Computed values

polar orthorhombic (Pca21) Hf0.5Zr0.5O2 with Mg on 6.25% of the cation sites and compensating vacancies on 3.12% of the O sites, (111) film at 0% biaxial strain, one quasi-random Hf15Zr15Mg2O62 cell, single domain, axis 1 the long one and 3 along the polarization as counted from fluorite by DFT (PBEsol) (remark: not checked against measurements) -> elastic constant C44 71 GPa, elastic constant C55 74 GPa, elastic constant C66 98 GPa
lanthanum-doped HfO$_2$ in the polar Pca2_1 phase, La on 6.25% of cation sites with compensating V_O on 1.56% of O sites, biaxially strained (-3%) (001) film, one Hf$_{30}$La$_2$O$_{63}$ special quasi-random supercell, monodomain state, direction 1 the long axis and direction 3 the polar axis, with P measured from fluorite by DFT (r2SCAN) (remark: not checked against measurements) -> elastic constant C44 93 GPa, elastic constant C55 95 GPa, elastic constant C66 140 GPa
Hf$_{0.5}$Zr$_{0.5}$O$_2$ (Pca2₁), biaxially strained (0%) (011) film, one Hf$_{16}$Zr$_{16}$O$_{64}$ special quasi-random supercell, monodomain state, direction 1 the long axis and direction 3 the polar axis, with P measured from fluorite by DFT (PBEsol) (remark: not checked against measurements) -> elastic constant C44 87 GPa, elastic constant C55 89 GPa, elastic constant C66 128 GPa
polar orthorhombic (Pca21) Hf0.5Zr0.5O2 with Ca on 3.12% of the cation sites and compensating vacancies on 1.56% of the O sites, (111) film at -2% biaxial strain, one quasi-random Zr16Hf15CaO63 cell, single domain, axis 1 the long one and 3 along the polarization as counted from fluorite by DFT (PBEsol) (remark: not checked against measurements) -> elastic constant C44 83 GPa, elastic constant C55 85 GPa, elastic constant C66 120 GPa
Hf$_{0.5}$Zr$_{0.5}$O$_2$ (polar orthorhombic, No. 29) doped with La and W on 12.5% and 6.25% of the cation sites respectively, cell and ions relaxed to zero stress, single Hf$_{13}$Zr$_{13}$La$_4$W$_2$O$_{64}$ SQS cell, single-domain state, 1 along the long axis, 3 along P measured from the fluorite phase by DFT (PBEsol) (remark: not checked against measurements) -> elastic constant C44 68 GPa, elastic constant C55 57 GPa, elastic constant C66 88 GPa
polar orthorhombic (Pca21) Hf0.5Zr0.5O2 with Co on 9.38% of the cation sites and compensating vacancies on 4.69% of the O sites, stress-free, one quasi-random Zr15Hf14Co3O61 cell, single domain, axis 1 the long one and 3 along the polarization as counted from fluorite by DFT (r2SCAN) (remark: not checked against measurements) -> elastic constant C44 64 GPa, elastic constant C55 60 GPa, elastic constant C66 88 GPa
ZrO$_2$ (Pca2₁), monodomain (111) film at a biaxial strain of -1%, Voigt axes set with 1 on the long axis and 3 on the polarization vector counted from the fluorite structure by DFT (PBEsol) (remark: not checked against measurements) -> elastic constant C44 84 GPa, elastic constant C55 91 GPa, elastic constant C66 127 GPa
charge-compensated La/Y co-doped polar orthorhombic ZrO$_2$ (Pca2_1) with La on 6.25% and Y on 6.25% of cation sites and vacancies on 3.12% of O sites, cell and ions relaxed to zero stress, single Zr$_{28}$La$_2$Y$_2$O$_{62}$ SQS cell, single-domain state, 1 along the long axis, 3 along P measured from the fluorite phase by DFT (r2SCAN) (remark: not checked against measurements; the polar phase is strongly distorted) -> elastic constant C44 57 GPa, elastic constant C55 54 GPa, elastic constant C66 74 GPa
polar Pca2₁ phase of Hf$_{0.5}$Zr$_{0.5}$O$_2$ with 6.25 cat.% Sn, cell and ions relaxed to zero stress, single Hf$_{15}$Zr$_{15}$Sn$_2$O$_{64}$ SQS cell, single-domain state, 1 along the long axis, 3 along P measured from the fluorite phase by DFT (r2SCAN) (remark: not checked against measurements) -> elastic constant C44 90 GPa, elastic constant C55 79 GPa, elastic constant C66 124 GPa
ZrO$_2$ (polar orthorhombic, No. 29) doped with In and Ta on 3.12% and 3.12% of the cation sites respectively, cell and ions relaxed to zero stress, single Zr$_{30}$InTaO$_{64}$ SQS cell, single-domain state, 1 along the long axis, 3 along P measured from the fluorite phase by r²SCAN+rVV10 (remark: not checked against measurements) -> elastic constant C44 87 GPa, elastic constant C55 88 GPa, elastic constant C66 125 GPa
nitrogen-doped polar orthorhombic Hf$_{0.5}$Zr$_{0.5}$O$_2$ (space group Pca2_1), N on 3.12% of anion sites, compensating V_O on 1.56% of O sites, biaxially strained (+2%) (001) film, one Hf$_{16}$Zr$_{16}$O$_{61}$N$_2$ special quasi-random supercell, monodomain state, direction 1 the long axis and direction 3 the polar axis, with P measured from fluorite by DFT-LDA (remark: not checked against measurements) -> elastic constant C44 83 GPa, elastic constant C55 80 GPa, elastic constant C66 108 GPa
aluminum-doped ZrO$_2$ in the polar Pca2_1 phase, Al on 6.25% of cation sites with compensating V_O on 1.56% of O sites, biaxially strained (+2%) (001) film, one Zr$_{30}$Al$_2$O$_{63}$ special quasi-random supercell, monodomain state, direction 1 the long axis and direction 3 the polar axis, with P measured from fluorite by DFT (PBEsol) (remark: not checked against measurements) -> elastic constant C44 63 GPa, elastic constant C55 31 GPa, elastic constant C66 68 GPa
charge-compensated Al/Y co-doped polar orthorhombic ZrO$_2$ (Pca2_1) with Al on 3.12% and Y on 3.12% of cation sites and vacancies on 1.56% of O sites, cell and ions relaxed to zero stress, single Zr$_{30}$AlYO$_{63}$ SQS cell, single-domain state, 1 along the long axis, 3 along P measured from the fluorite phase by DFT (PBEsol) (remark: not checked against measurements) -> elastic constant C44 73 GPa, elastic constant C55 69 GPa, elastic constant C66 104 GPa
zinc-doped Hf$_{0.5}$Zr$_{0.5}$O$_2$ in the polar Pca2_1 phase, Zn on 9.38% of cation sites with compensating V_O on 4.69% of O sites, cell and ions relaxed to zero stress, single Zr$_{15}$Hf$_{14}$Zn$_3$O$_{61}$ SQS cell, single-domain state, 1 along the long axis, 3 along P measured from the fluorite phase by DFT (PBEsol) (remark: not checked against measurements; linear only in small strains) -> elastic constant C44 65 GPa, elastic constant C55 63 GPa, elastic constant C66 83 GPa
lanthanum-doped Hf$_{0.5}$Zr$_{0.5}$O$_2$ in the polar Pca2_1 phase, La on 6.25% of cation sites with compensating V_O on 1.56% of O sites, biaxially strained (+3%) (111) film, one Hf$_{15}$Zr$_{15}$La$_2$O$_{63}$ special quasi-random supercell, monodomain state, direction 1 the long axis and direction 3 the polar axis, with P measured from fluorite by r²SCAN+rVV10 (remark: not checked against measurements) -> elastic constant C44 64 GPa, elastic constant C55 32 GPa, elastic constant C66 68 GPa
polar orthorhombic (Pca21) Hf0.5Zr0.5O2 with Ga on 6.25% of the cation sites and compensating vacancies on 1.56% of the O sites, (001) film at -3% biaxial strain, one quasi-random Hf15Zr15Ga2O63 cell, single domain, axis 1 the long one and 3 along the polarization as counted from fluorite by DFT-LDA (remark: not checked against measurements) -> elastic constant C44 79 GPa, elastic constant C55 87 GPa, elastic constant C66 137 GPa
Hf$_{0.5}$Zr$_{0.5}$O$_2$ in the polar orthorhombic Pca2_1 structure doped with Si at 6.25% of cation sites and containing uncompensated O vacancies at 3.12% of O sites, cell and ions relaxed to zero stress, single Hf$_{15}$Zr$_{15}$Si$_2$O$_{62}$ SQS cell, single-domain state, 1 along the long axis, 3 along P measured from the fluorite phase by DFT (PBEsol) (remark: not checked against measurements; the polar phase is strongly distorted) -> elastic constant C44 71 GPa, elastic constant C55 35 GPa, elastic constant C66 85 GPa
samarium-doped ZrO$_2$ in the polar Pca2_1 phase, Sm on 12.5% of cation sites with compensating V_O on 3.12% of O sites, cell and ions relaxed to zero stress, single Zr$_{28}$Sm$_4$O$_{62}$ SQS cell, single-domain state, 1 along the long axis, 3 along P measured from the fluorite phase by DFT (r2SCAN) (remark: not checked against measurements; a more distorted form of the stress-free polar phase is lower) -> elastic constant C44 68 GPa, elastic constant C55 61 GPa, elastic constant C66 92 GPa
erbium-doped ZrO$_2$ in the polar Pca2_1 phase, Er on 6.25% of cation sites with compensating V_O on 1.56% of O sites, biaxially strained (0%) (111) film, one Zr$_{30}$Er$_2$O$_{63}$ special quasi-random supercell, monodomain state, direction 1 the long axis and direction 3 the polar axis, with P measured from fluorite by DFT (r2SCAN) (remark: not checked against measurements) -> elastic constant C44 80 GPa, elastic constant C55 72 GPa, elastic constant C66 107 GPa
polar Pca2₁ phase of ZrO$_2$ with 6.25 cat.% Ce, biaxially strained (+1%) (111) film, one Zr$_{30}$Ce$_2$O$_{64}$ special quasi-random supercell, monodomain state, direction 1 the long axis and direction 3 the polar axis, with P measured from fluorite by DFT (PBEsol) (remark: not checked against measurements) -> elastic constant C44 76 GPa, elastic constant C55 71 GPa, elastic constant C66 106 GPa
polar orthorhombic HfO$_2$ (S.G. 29, Pca21), 1.56% O site vacancies, uncompensated, σ = 0, Hf$_{32}$O$_{63}$ simulation cell, monodomain, direction 1 = longest axis, direction 3 = +P defined from the fluorite structure by DFT-LDA (remark: not checked against measurements) -> elastic constant C44 96 GPa, elastic constant C55 102 GPa, elastic constant C66 144 GPa
polar orthorhombic (Pca21) ZrO2 with Mg on 3.12% of the cation sites and compensating vacancies on 1.56% of the O sites, (001) film at +2% biaxial strain, one quasi-random Zr31MgO63 cell, single domain, axis 1 the long one and 3 along the polarization as counted from fluorite by DFT-LDA (remark: not checked against measurements) -> elastic constant C44 77 GPa, elastic constant C55 70 GPa, elastic constant C66 101 GPa
yttrium-doped ZrO$_2$ in the polar Pca2_1 phase, Y on 6.25% of cation sites with compensating V_O on 1.56% of O sites, biaxially strained (-2%) (111) film, one Zr$_{30}$Y$_2$O$_{63}$ special quasi-random supercell, monodomain state, direction 1 the long axis and direction 3 the polar axis, with P measured from fluorite by DFT (PBEsol) (remark: not checked against measurements) -> elastic constant C44 77 GPa, elastic constant C55 78 GPa, elastic constant C66 113 GPa
magnesium-doped HfO$_2$ in the polar Pca2_1 phase, Mg on 3.12% of cation sites with compensating V_O on 1.56% of O sites, biaxially strained (0%) (001) film, one Hf$_{31}$MgO$_{63}$ special quasi-random supercell, monodomain state, direction 1 the long axis and direction 3 the polar axis, with P measured from fluorite by DFT (PBEsol) (remark: not checked against measurements) -> elastic constant C44 85 GPa, elastic constant C55 84 GPa, elastic constant C66 122 GPa
polar Pca2₁ phase of Hf$_{0.5}$Zr$_{0.5}$O$_2$ with 25 cat.% Ti, cell and ions relaxed to zero stress, single Hf$_{12}$Zr$_{12}$Ti$_8$O$_{64}$ SQS cell, single-domain state, 1 along the long axis, 3 along P measured from the fluorite phase by r²SCAN+rVV10 (remark: not checked against measurements) -> elastic constant C44 81 GPa, elastic constant C55 58 GPa, elastic constant C66 111 GPa
Hf$_{0.5}$Zr$_{0.5}$O$_2$ (polar orthorhombic, No. 29) doped with Ge and Ti on 6.25% and 6.25% of the cation sites respectively, cell and ions relaxed to zero stress, single Hf$_{14}$Zr$_{14}$Ge$_2$Ti$_2$O$_{64}$ SQS cell, single-domain state, 1 along the long axis, 3 along P measured from the fluorite phase by r²SCAN+rVV10 (remark: not checked against measurements) -> elastic constant C44 82 GPa, elastic constant C55 58 GPa, elastic constant C66 107 GPa
polar orthorhombic (Pca21) HfO2 with Lu on 12.5% of the cation sites and Nb on 12.5% of the cation sites, stress-free, one quasi-random Hf24Lu4Nb4O64 cell, single domain, axis 1 the long one and 3 along the polarization as counted from fluorite by r²SCAN+rVV10 (remark: not checked against measurements) -> elastic constant C44 92 GPa, elastic constant C55 91 GPa, elastic constant C66 133 GPa
Pca2_1 HfO$_2$:Y with 6.25% Y on the cation sublattice and 1.56% compensating plus 3.12% uncompensated V_O on the O sublattice, cell and ions relaxed to zero stress, single Hf$_{30}$Y$_2$O$_{61}$ SQS cell, single-domain state, 1 along the long axis, 3 along P measured from the fluorite phase by DFT-LDA (remark: not checked against measurements; an electronic state is unsure) -> elastic constant C44 90 GPa, elastic constant C55 90 GPa, elastic constant C66 127 GPa
ZrO$_2$ (polar orthorhombic, No. 29) doped with La and Nb on 12.5% and 12.5% of the cation sites respectively, cell and ions relaxed to zero stress, single Zr$_{24}$La$_4$Nb$_4$O$_{64}$ SQS cell, single-domain state, 1 along the long axis, 3 along P measured from the fluorite phase by DFT (PBEsol) (remark: not checked against measurements; the polar phase is strongly distorted) -> elastic constant C44 47 GPa, elastic constant C55 10 GPa, elastic constant C66 56 GPa
polar orthorhombic (Pca21) ZrO2 with Dy on 6.25% of the cation sites and compensating vacancies on 1.56% of the O sites, stress-free, one quasi-random Zr30Dy2O63 cell, single domain, axis 1 the long one and 3 along the polarization as counted from fluorite by r²SCAN+rVV10 (remark: not checked against measurements) -> elastic constant C44 82 GPa, elastic constant C55 77 GPa, elastic constant C66 111 GPa
zinc-doped ZrO$_2$ in the polar Pca2_1 phase, Zn on 3.12% of cation sites with compensating V_O on 1.56% of O sites, biaxially strained (0%) (001) film, one Zr$_{31}$ZnO$_{63}$ special quasi-random supercell, monodomain state, direction 1 the long axis and direction 3 the polar axis, with P measured from fluorite by r²SCAN+rVV10 (remark: not checked against measurements) -> elastic constant C44 80 GPa, elastic constant C55 79 GPa, elastic constant C66 114 GPa
polar Pca2₁ phase of ZrO$_2$ with 12.5 cat.% Ti, biaxially strained (+2%) (111) film, one Zr$_{28}$Ti$_4$O$_{64}$ special quasi-random supercell, monodomain state, direction 1 the long axis and direction 3 the polar axis, with P measured from fluorite by DFT (r2SCAN) (remark: not checked against measurements; the polar phase is strongly distorted) -> elastic constant C44 70 GPa, elastic constant C55 8 GPa, elastic constant C66 69 GPa